Calculated properties

[PET-OMAD-S (machine-learned potential)] ordered ZnS0.25Se0.25Te0.5 [I-42m]: c44 = 33.93 GPa, highest Γ-point phonon frequency of the simulation cell = 277.1 cm^-1, ν (Hill average) = 0.296, polycrystalline longitudinal elastic wave velocity v_l = 4.147 km s⁻¹, shear sound speed (polycrystalline) = 2.231 km s⁻¹, Debye temperature Θ_D from the average sound velocity = 256.2 K